Simulation summary

## NbSi2(0001)/K3Sb(10-10) interface
r2SCAN+rVV10 results
shortest distance across: 2.75 Å
interface dipole: 2.31 eV